DFT results

With optB86b-vdW, we obtain for a 6-layer stack of WS2 in AbA BcB CaC AbA CaC BcB stacking (sites lettered from the bottom, anions in capitals) (remark: not checked against measurements) a lattice parameter fixed to that of the isolated monolayer of 3.168 angstrom, a potential step (top vacuum minus bottom vacuum) of -57.6 mV and an out-of-plane polarization P_2D (positive upward) of -0.510 pC/m.

Calculations on the aqueous reaction of H3PO4 with B(OH)2-OSi(OH)3 (a model cluster for borosilicate glass) that breaks the B–O bond (no explicit water beyond the model, etchant concentration 1 mol·L⁻¹, associative mechanism) with PBE0-D3(BJ)/SMD//B3LYP-D4 (remark: this method missed its lab check) yield an overall free-energy barrier ΔG‡ (25 °C, largest climb from the reactants or any earlier minimum) of 51.8 kJ/mol and a log10 of the per-bond transition state theory rate in s⁻¹ at 25 °C in 1 M etchant of 3.7.

Calculations on the band of the antisymmetric deformation of CH3 bonded to C (mixed with the antisymmetric deformation of CH3 bonded to N; 3 modes per cell) at the reacting site before the step N-Hf(NH2)(NEtMe)2* + NH3 → N-Hf(NH2)2(NEtMe)* + HNEtMe (earlier: Hf(NEtMe)4 binds at N-H and loses NEtMe as HNEtMe, then NH3 replaces the grafted group's NEtMe with NH2, releasing HNEtMe) on β-Si3N4(0001) (NH2: 6.0 nm⁻², NH: 6.0 nm⁻²) (1.5 nm² surface cell) with DFT-PBEsol (remark: such values missed their lab check in r2SCAN+rVV10) yield an intensity-weighted band center in the harmonic approximation of 1407 cm⁻¹.

With rev-vdW-DF2, we obtain for the MoBr4 adsorbate on a tetragonal MoSi2(112) slab with Si termination and a pre-existing I adlayer of 5.6 atoms nm⁻² (supercell area of 1.24 nm²) (remark: this method missed its lab check on clean surfaces; the surface itself rearranges; the layer rearranges into a higher form than its reference, and a lower one may exist; the search may have missed a lower arrangement of the layer) an adsorption energy E_ads (negative = bound) of -0.41 eV.

With DFT-HSE06, we obtain for Fe on Ga's site next to P on N's site in wurtzite GaN in P63mc (charge 0, spin 5/2, about C3v symmetry, nucleus: Ga with 3 N at 1.93 to 1.94 Å and 1 P at 2.22 Å, 3.69 Å from the atom with the most spin, mean of 3 alike) an e²qQ/h for ⁶⁹Ga of 2.48 MHz, an EFG asymmetry parameter η of 0.78, a ∫(ρ↑ − ρ↓) dV over the atom's Voronoi cell of 0.020 electrons, a N_s↑ − N_s↓ in the atom's PAW sphere of 0.001 electrons, a p-orbital spin population in the atom's PAW sphere of 0.008 electrons and a N_d↑ − N_d↓ in the atom's PAW sphere of 0.004 electrons.

With DFT-PBEsol, we obtain for a Hf adatom on Mo(100) a nearest Mo neighbor distance in the transition-state geometry of the most favorable hop of 2.45 angstrom, a Δz from the clean surface's topmost atom, at the saddle point of the hop with the lowest activation energy of 1.28 angstrom, a QTAIM (Bader) charge at the saddle point of the lowest-barrier hop of 0.63 e and a Hirshfeld spin moment (absolute value) of the diffusing adatom at the top of the lowest hopping barrier of 0.00 μB.

With r2SCAN on HSE06 geometries, we obtain for Be on C's site next to a vacancy of C in C in Fd-3m (charge +1, spin 1/2, about Cs symmetry, nucleus: C with 3 C at 1.50 to 1.51 Å, 4.1 Å from the atom with the most spin) (remark: may not be the lowest state of this charge; in a test radical the isotropic part was over 25% off the all-electron value) an A_iso(¹³C) of 96.8 MHz and a dipolar part of the ¹³C hyperfine interaction, (A∥ − A_iso)/2 of 30.4 MHz.

With r2SCAN+rVV10, we obtain for TiF4(ads) on bare cubic-phase TaN(100), distorted (non-dissociative adsorption, θ = 0.65 nm⁻²) (remark: the thin slab distorts; the surface is metastable, as it has a lower form) a surface distortion energy of 0.49 eV, a deformation energy of the adsorbate of 4.50 eV, an interaction term of the adsorption energy, with adsorbate and surface in their deformed geometries of -9.05 eV, an E_ads,nl (nonlocal dispersion part of the adsorption energy) of -0.49 eV, an adsorption-induced change in zero-point energy of 0.01 eV and a highest harmonic wavenumber of the adsorbate of 487 cm⁻¹.

Calculations on Ge–Ge bond oxidation in GeH2(GeH3)-GeH3 (a germanium cluster model) by H2O2 in aqueous solution (6 extra explicit waters, c(etchant) = 1 mol/L, oxidation in one step) with ωB97M-V/SMD//B3LYP-D4 (remark: this method missed its lab check) yield a ΔG_RC relative to isolated reactants (T = 25 °C) of 23.0 kJ/mol, a transition-state Gibbs free energy relative to separated reactants, formation of 2 Ge-O bonds with Ge-Ge and O-O cleavage at 25 °C of 177.7 kJ/mol and a Gibbs free energy of the product complex relative to the separated reactants at 25 °C of -325.4 kJ/mol.

With DFT-r2SCAN, we obtain for an In atom (with a share of the trapped electrons; neighbours O at 2.12, 2.17 and 2.33 Å; nearest metal Zn at 2.62 Å; 2.9 Å from the defect) at interstitial H (charge -1; as a hydroxyl; nearest metals Zn at 2.5 Å, Ga at 2.7 Å, In at 2.7 Å, Zn at 2.7 Å and In at 2.9 Å) in In-Ga-Zn oxide (amorphous, 3:1:1 metal atomic ratio) (remark: not checked against measurements; a learned potential made the glass; it may ionize in a larger cell; metals trap two of the electrons, and in HSE06 such forms are almost never as stable as charge +1; without the cell's charged background, about 0.2 eV higher per unit of positive charge; with the core hole its sign may differ) an In 1s XPS binding energy shift (initial-state approximation) referenced to the mean of all In sites in the defect-free film of 0.24 eV and an initial-state contribution to the In 1s binding energy shift, referenced to the same atom with no defect present of 0.37 eV.

Calculations on a Ga atom (bonded to 4 O; 3.08 Å from the defect) at an O vacancy (charge 0; the missing O was bonded to 3 Ga; nearest metals Ga at 1.2 Å, Ga at 1.7 Å, Ga at 2.6 Å, Ga at 3.1 Å and Ga at 3.1 Å) in amorphous ternary oxide containing gallium and zinc in a mole ratio of 5 to 1 with DFT-r2SCAN (remark: such values missed their lab check; a learned potential made the glass; includes a lasting rearrangement of the glass) yield a ⁷¹Ga quadrupolar coupling constant C_Q of -12.9 MHz and an EFG asymmetry parameter η of 0.60.

Calculations on a Ga atom (bonded to 4 O; 3.80 Å from the defect) at interstitial H (charge +1; as a hydroxyl; nearest metals Ga at 2.5 Å, Ga at 2.7 Å, Ga at 2.7 Å, In at 2.7 Å and Ga at 3.3 Å) in amorphous ternary oxide containing indium and gallium in a mole ratio of 1 to 2 with LAK on r2SCAN geometries (remark: such values missed their lab check; a learned potential made the glass) yield a ⁷¹Ga quadrupolar coupling constant C_Q of 10.3 MHz.

Calculations on a B atom occupying a Si lattice site paired with a N antisite on the O site in sinoite (Si2N2O) (charge -1, spin 1/2, about C1 symmetry, nucleus: Si with 4 N at 1.69 to 1.75 Å, 1.69 Å from the atom with the most spin) with DFT-HSE06 yield a ∫(ρ↑ − ρ↓) dV over the atom's Voronoi cell of 0.015 electrons, a N_s↑ − N_s↓ in the atom's PAW sphere of -0.004 electrons, a p-orbital spin population in the atom's PAW sphere of -0.006 electrons and a N_d↑ − N_d↓ in the atom's PAW sphere of 0.012 electrons.

With RPBE on rescaled PBEsol geometries, we obtain for the close-packed A-type step (square microfacet) on the Ti-terminated (111) surface of cubic TiN in Fm-3m (single-layer height, without reconstruction) (remark: the same calculation in r2SCAN+rVV10 missed its lab check; a single point with large forces left, so relaxing it would change the energy; the unreconstructed terrace may be unstable against steps) a line energy of an isolated step (extrapolated from terraces 4.3 to 12.0 Å wide) of -230.5 meV/Å.

Calculations on a surface Ge atom (bonded to 3 Ge, and to N of the adsorbate; 0.5 Å below the adsorbate-free surface's top heavy atom; one of 2 alike) beside intact adsorbed Sn(NMe2)4 on adsorbate-free Ge(100) with buckled Ge-Ge dimers in a p(2×2) arrangement (adsorbed at an areal density of 0.78/nm²) with r2SCAN+rVV10 (remark: at best metastable, as a reacted form is lower) yield a smallest bond length d(Ge–Ge) of 2.47 angstrom, a Ge-Ge bond length (max) of 2.54 angstrom and a Ge–N bond length to the adsorbate of 2.05 angstrom.

With DFT-PBEsol, we obtain for randomly placed Cl atoms on Al sites in CuAl2 in I4/mcm (2.9 per 100 lattice sites, or 4% of the Al sites) (remark: many defects may have changed form on relaxing) a d_min(Cl–Cl) of 3.18 angstrom, a d_min(Cl–Cu) of 2.35 angstrom, a d_min(Cl–Al) of 2.31 angstrom, a d_min(Cu–Cu) of 2.39 angstrom, a d_min(Cu–Al) of 2.41 angstrom and a d_min(Al–Al) of 2.64 angstrom.